{"compound": "a-ZrSiO4", "system": "one Ne atom, at one cell's bottleneck, in a ring of 2 Zr, 4 Si and 6 O atoms, centred 1.61 Å from the nearest atom of the undisturbed glass, closest contact Ne to O 2.32 Å", "method": "r2SCAN+rVV10", "remark": "a learned potential made the glass", "diffusion jump length λ [angstrom]": 6.0, "largest net atomic displacement in the glass network on barrier crossing [angstrom]": 0.2, "ΔE‡ for that one hop from the shallower to the deeper site (coarser settings) [eV]": 0.74, "energy barrier for that single jump from its lower-energy side at coarser settings [eV]": 1.20}